Calculated properties

DD-PBE0 on HSE06 geometries predicts that a Sc_Al center in α-alumina (spin-1/2 center with charge -1 and roughly C1 symmetry) has an integrated spin density summed over all Al sites of 0.04 electrons, an integrated spin density summed over all O sites of 0.21 electrons and an integrated spin density summed over all Sc sites of 0.74 electrons.

HSE06 gives the Al_Y–N_O center in cubic yttrium oxide (defect charge +2, S = 1/2, Y position (6 × O, d_avg = 2.28 Å), ~C1 point symmetry) an integrated spin density summed over all Al sites of 0.00 electrons, an integrated spin density summed over all N sites of 0.77 electrons, an integrated spin density summed over all O sites of 0.23 electrons and an integrated spin density summed over all Y sites of 0.00 electrons.

r2SCAN on HSE06 geometries predicts that Al on Sn's site next to F on O's site in rutile SnO2 [P42/mnm] (charge +1, spin 1/2, about Cs symmetry) has an integrated spin density summed over all Al sites of -0.01 electrons, an integrated spin density summed over all F sites of 0.00 electrons, an integrated spin density summed over all O sites of 1.03 electrons and an integrated spin density summed over all Sn sites of -0.02 electrons.

r2SCAN on HSE06 geometries gives the Hf_Al–V_N center in wurtzite aluminum nitride [P63mc] (spin-1/2 center with charge -1 and roughly C1 symmetry) an integrated spin density summed over all Al sites of 0.43 electrons, an integrated spin density summed over all Hf sites of 0.33 electrons and an integrated spin density summed over all N sites of 0.24 electrons.

HSE06 predicts that Al on Hf's site next to F on O's site in HfO2 [Pca21] (charge -1, spin 1/2, on the O site with 3 Hf at a mean 2.10 Å, about C1 symmetry) (remark: this charge is never the stable one; the electron may be partly the host's own) has an integrated spin density summed over all Al sites of 0.00 electrons, an integrated spin density summed over all F sites of 0.07 electrons, an integrated spin density summed over all Hf sites of 0.62 electrons and an integrated spin density summed over all O sites of 0.31 electrons.